SbB5As4O20 (space group I-4, No. 82); DFT (r2SCAN); bulk modulus 54 GPa